DFT results

| Compound | Symmetry | Case | Method | Remark | Result |
|---|---|---|---|---|---|
| rutile SnO2 | P42/mnm | S_{O}, N↑ − N↓ equivalent to 1 μB at q = +5 and 0 μB at q = +4 | DFT-r2SCAN | one charge is never the lowest (negative U); the same atoms are lower as another defect; it has rearranged away from the named sites; an unsure charge correction; one charge would lose its carrier to a band; such values missed their lab check | effective mode energy in charge state +5, one-dimensional +5/+4 configuration coordinate 17 meV; Franck–Condon shift dFC in charge state +4, from the geometry of charge state +5 1.40 eV; SHR in charge state +4, from the geometry of charge state +5 64; effective mode energy in charge state +4, one-dimensional +5/+4 configuration coordinate 18 meV |
| cubic Y2O3 | - | O_{i}, N↑ − N↓ equivalent to 0 μB at q = +2 and 1 μB at q = +1 | DFT-HSE06 | one vibration describes it poorly; such values missed their lab check | effective mode energy in charge state +2, one-dimensional +2/+1 configuration coordinate 62 meV; SHR in charge state +1, from the geometry of charge state +2 94; effective mode energy in charge state +1, one-dimensional +2/+1 configuration coordinate 46 meV |
| gallium nitride GaN | - | Vac_{Ga}–Mg_{Ga} complex, N↑ − N↓ equivalent to 2 μB at q = +2 and 1 μB at q = +1 | DFT-HSE06 | the same atoms are lower as another defect; such values missed their lab check | effective mode energy in charge state +2, one-dimensional +2/+1 configuration coordinate 34 meV; Franck–Condon shift dFC in charge state +1, from the geometry of charge state +2 0.62 eV; SHR in charge state +1, from the geometry of charge state +2 16; effective mode energy in charge state +1, one-dimensional +2/+1 configuration coordinate 33 meV |
| alpha-SnO | P4/nmm | Vac_{O}, N↑ − N↓ equivalent to 1 μB at q = +1 and 0 μB at q = 0 | DFT-r2SCAN | one charge is never the lowest (negative U); such values missed their lab check | effective mode energy in charge state +1, one-dimensional +1/0 configuration coordinate 14 meV; Franck–Condon shift dFC in charge state 0, from the geometry of charge state +1 0.44 eV; SHR in charge state 0, from the geometry of charge state +1 21; effective mode energy in charge state 0, one-dimensional +1/0 configuration coordinate 16 meV |
| ZnTe | F-43m | vacancy of Zn, net spin 1 μB at charge -1 and 0 μB at charge -2 | DD-r2SCAN | such values missed their lab check | effective mode energy in charge state -1, one-dimensional -1/-2 configuration coordinate 8 meV; Franck–Condon shift dFC in charge state -2, from the geometry of charge state -1 0.16 eV; SHR in charge state -2, from the geometry of charge state -1 13; effective mode energy in charge state -2, one-dimensional -1/-2 configuration coordinate 11 meV; 0 K emission peak width (FWHM) for capture of a CBM electron by the -1 charge state 0.12 eV |
| monoclinic HfO2 | - | Vac_{O}–Ba_{Hf} complex, O site with 3 Hf ligands, mean bond length 2.08 Å, net spin moment 0 μB when the charge is +2 and 1 μB when it is +1 | DFT-HSE06 | one charge is never the lowest (negative U); one vibration describes it poorly; such values missed their lab check | effective mode energy in charge state +2, one-dimensional +2/+1 configuration coordinate 56 meV; effective mode energy in charge state +1, one-dimensional +2/+1 configuration coordinate 30 meV |
| HfZrO4 | Pc | La on Hf's site, net spin 1 μB at charge 0 and 0 μB at charge -1 | DD-r2SCAN | the same atoms are lower as another defect; such values missed their lab check | effective mode energy in charge state 0, one-dimensional 0/-1 configuration coordinate 28 meV; Franck–Condon shift dFC in charge state -1, from the geometry of charge state 0 1.44 eV; SHR in charge state -1, from the geometry of charge state 0 42; effective mode energy in charge state -1, one-dimensional 0/-1 configuration coordinate 30 meV; 0 K emission peak width (FWHM) for capture of a CBM electron by the 0 charge state 0.59 eV |
| diamond cubic Si | Fd-3m | As on Si's site next to interstitial N, net spin 1 μB at charge +1 and 0 μB at charge 0 | DFT-r2SCAN | one charge is never the lowest (negative U); one charge would lose its carrier to a band; such values missed their lab check | effective mode energy in charge state +1, one-dimensional +1/0 configuration coordinate 18 meV; Franck–Condon shift dFC in charge state 0, from the geometry of charge state +1 0.38 eV; SHR in charge state 0, from the geometry of charge state +1 12; effective mode energy in charge state 0, one-dimensional +1/0 configuration coordinate 30 meV; 0 K emission peak width (FWHM) for capture of a CBM electron by the +1 charge state 0.21 eV |
| zinc-blende CdTe | F-43m | Cr on Cd's site, net spin 3 μB at charge +1 and 4 μB at charge 0 | DFT-HSE06 | such values missed their lab check | effective mode energy in charge state +1, one-dimensional +1/0 configuration coordinate 8 meV; Franck–Condon shift dFC in charge state 0, from the geometry of charge state +1 0.22 eV; SHR in charge state 0, from the geometry of charge state +1 23; effective mode energy in charge state 0, one-dimensional +1/0 configuration coordinate 9 meV; 0 K emission peak width (FWHM) for capture of a CBM electron by the +1 charge state 0.12 eV |
| baddeleyite (ZrO2) | - | N_{O}, O site, CN = 4 (Zr), d_avg = 2.21 Å, M = 1 μB (q = 0), 0 μB (q = -1), metastable at q = 0 | DFT-r2SCAN | one charge is never the lowest (negative U); such values missed their lab check | effective mode energy in charge state 0, one-dimensional 0/-1 configuration coordinate 34 meV; Franck–Condon shift dFC in charge state -1, from the geometry of charge state 0 1.09 eV; SHR in charge state -1, from the geometry of charge state 0 23; effective mode energy in charge state -1, one-dimensional 0/-1 configuration coordinate 41 meV; 0 K emission peak width (FWHM) for capture of a CBM electron by the 0 charge state 0.55 eV |
| indium phosphide InP | - | Ge_{P}, N↑ − N↓ equivalent to 1 μB at q = 0 and 0 μB at q = -1 | HISS | such values missed their lab check | effective mode energy in charge state 0, one-dimensional 0/-1 configuration coordinate 15 meV; Franck–Condon shift dFC in charge state -1, from the geometry of charge state 0 0.32 eV; SHR in charge state -1, from the geometry of charge state 0 15; effective mode energy in charge state -1, one-dimensional 0/-1 configuration coordinate 20 meV; 0 K emission peak width (FWHM) for capture of a CBM electron by the 0 charge state 0.20 eV |
| rhombohedral LaAlO3 | R-3c | Ca_{La}, N↑ − N↓ equivalent to 2 μB at q = +1 and 1 μB at q = 0 | DD-r2SCAN | such values missed their lab check | effective mode energy in charge state +1, one-dimensional +1/0 configuration coordinate 29 meV; Franck–Condon shift dFC in charge state 0, from the geometry of charge state +1 1.21 eV; SHR in charge state 0, from the geometry of charge state +1 30; effective mode energy in charge state 0, one-dimensional +1/0 configuration coordinate 35 meV; 0 K emission peak width (FWHM) for capture of a CBM electron by the +1 charge state 0.57 eV |
| anatase TiO2 | I41/amd | Y on Ti's site, net spin 1 μB at charge 0 and 0 μB at charge -1 | DFT-r2SCAN | the same atoms are lower as another defect; such values missed their lab check | effective mode energy in charge state 0, one-dimensional 0/-1 configuration coordinate 32 meV; Franck–Condon shift dFC in charge state -1, from the geometry of charge state 0 1.29 eV; SHR in charge state -1, from the geometry of charge state 0 30; effective mode energy in charge state -1, one-dimensional 0/-1 configuration coordinate 38 meV; 0 K emission peak width (FWHM) for capture of a CBM electron by the 0 charge state 0.58 eV |
| zinc-blende GaAs | F-43m | O on As's site next to a vacancy of As, net spin 1 μB at charge +1 and 0 μB at charge 0, in a metastable form at charge +1 | HISS | one charge is never the lowest (negative U); one vibration describes it poorly; such values missed their lab check | effective mode energy in charge state +1, one-dimensional +1/0 configuration coordinate 9 meV; SHR in charge state 0, from the geometry of charge state +1 39; effective mode energy in charge state 0, one-dimensional +1/0 configuration coordinate 11 meV; 0 K emission peak width (FWHM) for capture of a CBM electron by the +1 charge state 0.08 eV |
| alpha-quartz SiO2 | P3221 | F on O's site next to a vacancy of O, net spin 0 μB at charge +3 and 1 μB at charge +2, in a metastable form at charge +3 | DFT-r2SCAN | one charge is never the lowest (negative U); the pair isn't bound at some charges; an unsure charge correction; one vibration describes it poorly; such values missed their lab check | effective mode energy in charge state +3, one-dimensional +3/+2 configuration coordinate 28 meV; SHR in charge state +2, from the geometry of charge state +3 69; effective mode energy in charge state +2, one-dimensional +3/+2 configuration coordinate 42 meV |
| monoclinic indium gallium zinc oxide InGaZnO4 | P2/m | Vac_{Zn}–Ga_{Zn} complex, ordered-cation model, N↑ − N↓ equivalent to 1 μB at q = 0 and 0 μB at q = -1 | DFT-r2SCAN | one charge is never the lowest (negative U); such values missed their lab check | effective mode energy in charge state 0, one-dimensional 0/-1 configuration coordinate 22 meV; Franck–Condon shift dFC in charge state -1, from the geometry of charge state 0 0.42 eV; SHR in charge state -1, from the geometry of charge state 0 8.6; effective mode energy in charge state -1, one-dimensional 0/-1 configuration coordinate 33 meV; 0 K emission peak width (FWHM) for capture of a CBM electron by the 0 charge state 0.38 eV |
| MgO | Fm-3m | C on O's site, net spin 1 μB at charge +3 and 2 μB at charge +2, in a metastable form at charge +3 | DFT-r2SCAN | it has rearranged away from the named sites; one charge is never the lowest (negative U); one vibration describes it poorly; such values missed their lab check | effective mode energy in charge state +3, one-dimensional +3/+2 configuration coordinate 23 meV; SHR in charge state +2, from the geometry of charge state +3 69; effective mode energy in charge state +2, one-dimensional +3/+2 configuration coordinate 30 meV; 0 K emission peak width (FWHM) for capture of a CBM electron by the +3 charge state 0.59 eV |
| monoclinic Ga2O3 | - | K_{Ga}, Ga site with 6 O ligands, mean bond length 2.00 Å, net spin moment 0 μB when the charge is 0 and 1 μB when it is -1 | DFT-r2SCAN | one charge is never the lowest (negative U); such values missed their lab check | effective mode energy in charge state 0, one-dimensional 0/-1 configuration coordinate 66 meV; effective mode energy in charge state -1, one-dimensional 0/-1 configuration coordinate 28 meV |